reaction Hf(OH)4(g) → Hf(OH)3(g) + OH(g) / r2SCAN-D4//ωB97X-D3(BJ) (remark: not checked against measurements) / energy required to break the bond at T = 0 K 5.50 eV
the gas-phase dissociation AlH(PH3) → AlH + PH3 / PBE0-D3(BJ)//ωB97X-D3(BJ) (remark: not checked against measurements) / energy required to break the bond at T = 0 K 0.37 eV
gas-phase dissociation RhCp(CO) → RhCp + CO / r2SCAN-D4//ωB97X-D3(BJ) (remark: not checked against measurements; a ground state's spin is unsure) / energy required to break the bond at T = 0 K 2.33 eV
cleavage of the SbCl–Br bond in gas-phase SbClBr / PBE0-D3(BJ)//ωB97X-D3(BJ) (remark: not checked against measurements) / energy required to break the bond at T = 0 K 2.75 eV
the gas-phase dissociation C6F6 → C6F5 + F, parent molecule: hexafluorobenzene / r2SCAN-D4//ωB97X-D3(BJ) (remark: not checked against measurements) / energy required to break the bond at T = 0 K 5.10 eV
the gas-phase dissociation Mn(MeCp) → Mn + MeCp / r2SCAN-D4//ωB97X-D3(BJ) (remark: not checked against measurements) / energy required to break the bond at T = 0 K 2.74 eV
cleavage of the TiH2–O bond in gas-phase Ti(O)H2 / PBE0-D3(BJ)//ωB97X-D3(BJ) (remark: not checked against measurements) / energy required to break the bond at T = 0 K 6.71 eV
gas-phase dissociation Zn(OH)(hfac) → Zn(hfac) + OH, hfac: hexafluoroacetylacetonato / PBE0-D3(BJ)//ωB97X-D3(BJ) (remark: not checked against measurements) / energy required to break the bond at T = 0 K 3.96 eV
gas-phase dissociation HfCl2(OiPr) → HfCl2 + OiPr / r2SCAN-D4//ωB97X-D3(BJ) (remark: not checked against measurements) / energy required to break the bond at T = 0 K 5.42 eV
reaction SbO(OH)2(g) → SbO(OH)(g) + OH(g) / ωB97M-V//ωB97X-D3(BJ) (remark: not checked against measurements) / energy required to break the bond at T = 0 K 1.93 eV
gas-phase dissociation GaCl2(NEtMe) → GaCl(NEtMe) + Cl / PBE0-D3(BJ)//ωB97X-D3(BJ) (remark: not checked against measurements) / energy required to break the bond at T = 0 K 4.28 eV
reaction GeH3(SH)(g) → GeH3(g) + SH(g) / B2GP-PLYP-D3(BJ)//ωB97X-D3(BJ) (remark: not checked against measurements) / energy required to break the bond at T = 0 K 3.28 eV
gas-phase dissociation AlMe(OMe)2 → AlMe(OMe) + OCH3 / ωB97M-V//ωB97X-D3(BJ) (remark: not checked against measurements) / energy required to break the bond at T = 0 K 4.95 eV
the gas-phase dissociation Nb(SiH3)F4 → Nb(SiH3)F3 + F / r2SCAN-D4//ωB97X-D3(BJ) (remark: not checked against measurements) / energy required to break the bond at T = 0 K 5.42 eV
gas-phase dissociation SiCl(NMe2)3 → Si(NMe2)3 + Cl / PBE0-D3(BJ)//ωB97X-D3(BJ) (remark: not checked against measurements) / energy required to break the bond at T = 0 K 4.99 eV
reaction CrH(g) → Cr(g) + H(g) / B2GP-PLYP-D3(BJ)//ωB97X-D3(BJ) (remark: not checked against measurements) / energy required to break the bond at T = 0 K 2.13 eV
cleavage of the CrCl3–O bond in gas-phase CrOCl3 / r2SCAN-D4//ωB97X-D3(BJ) (remark: not checked against measurements) / energy required to break the bond at T = 0 K 4.70 eV
cleavage of the Mn(OH)–O bond in gas-phase MnO(OH) / PBE0-D3(BJ)//ωB97X-D3(BJ) (remark: not checked against measurements) / energy required to break the bond at T = 0 K 4.08 eV
reaction RhBr(CO)3(g) → RhBr(CO)2(g) + CO(g) / r2SCAN-D4//ωB97X-D3(BJ) (remark: not checked against measurements) / energy required to break the bond at T = 0 K 1.47 eV
the gas-phase dissociation FeH2(CO)4 → FeH(CO)4 + H / ωB97M-V//ωB97X-D3(BJ) (remark: not checked against measurements) / energy required to break the bond at T = 0 K 2.76 eV
cleavage of the AlFBr–F bond in gas-phase AlF2Br / PBE0-D3(BJ)//ωB97X-D3(BJ) (remark: not checked against measurements) / energy required to break the bond at T = 0 K 6.30 eV
gas-phase dissociation AlMe3(AsH3) → AlMe2(AsH3) + CH3 / CCSD(T)//ωB97X-D3(BJ) (remark: not checked against measurements) / energy required to break the bond at T = 0 K 3.56 eV
Re–OH bond cleavage in gas-phase Re(OH) / B2GP-PLYP-D3(BJ)//ωB97X-D3(BJ) (remark: not checked against measurements; includes a large, rough spin-orbit shift) / energy required to break the bond at T = 0 K 3.56 eV
reaction GaCl3(AsH3)(g) → GaCl3(g) + AsH3(g) / PBE0-D3(BJ)//ωB97X-D3(BJ) (remark: not checked against measurements) / energy required to break the bond at T = 0 K 0.60 eV